| compound | system | method | remark | screening component of the substrate-referenced aluminum 2p3/2 binding-energy shift [eV] |
|---|---|---|---|---|
| AlN(0001) with 0.75 ML NH2 and 0.25 ML NH3 together capping every top Al atom | surface Al atom (bonded to 3 N, and to F of the adsorbate; 1.9 Å below the adsorbate-free surface's top heavy atom) beside reacted HF (split into F (on Al) and H (on N)), adsorbate coverage of 1.00 per nm² | r2SCAN ΔSCF on r2SCAN+rVV10 geometries | its lab check passed, but had no case like this; the slab has an unscreened polarization field; other products may be lower | 0.32 |